crystal & space group & case & theory & formation energy [eV per atom] \\
\hline
CsHgBrCl2 & P4/mbm & no spin & r2SCAN+rVV10 & -1.39 \\